compound	space group	system	theory	remark	defect formation energy [eV]
trigonal HfNbInC	P3̄m1	V_C (q = 0) (next to 6 Nb), 32-atom simulation cell, with respect to the elemental phases	HSE06	doubtful: it includes the strain energy of another functional's geometry	3.27
tetragonal HfMoSi₄	P4/mmm	V_Mo (q = 0), 24-atom simulation cell, with respect to the elemental phases	PET-OMat-S (machine-learned potential)	-	4.00
cubic MgRuIrSn	F4̄3m	V_Ru (q = 0), 32-atom simulation cell, with respect to the elemental phases	PBEsol	-	0.05
gamma-lead tetragermanate	-	Hᵢ (q = 0), 28-atom simulation cell, with respect to the elemental phases	HSE06	doubtful: it includes the strain energy of another functional's geometry	2.04
La3IrIn3Sn2	P31m	neutral In vacancy, 27-atom cell, from the pure elements	PET-OMat-S (machine-learned potential)	-	1.18
TiVSn2S8	C2/m	neutral Ti interstitial, 24-atom cell, from the pure elements	SevenNet-0 (machine-learned potential)	-	-2.29
monoclinic Sr₃Zn₁₁	C2/m	V_Zn (q = 0) (site 3 of 4), supercell of 28 atoms, under strontium-rich conditions	HSE06	doubtful: it includes the strain energy of another functional's geometry	0.45
trigonal Ti₂TaW₂N₅	P3m1	Oᵢ (q = 0), 40-atom simulation cell, with respect to the elemental phases	HSE06	doubtful: it includes the strain energy of another functional's geometry	0.10